Computed values

| crystal | space group | system | theory | average volume per atom [Å^3/atom] |
|---|---|---|---|---|
| In3Al4P4As3 | R3m | at 6 GPa | r²SCAN | 22 |
| MgTiZn | P4/nmm | - | r²SCAN | 17 |
| Nb6CuAsP | P-6 | ε_biax = +1.2% in the (0001) plane | HSE06 | 17 |
| HfTi2PdNi3P4 | Pm | at 8 GPa | r²SCAN | 14 |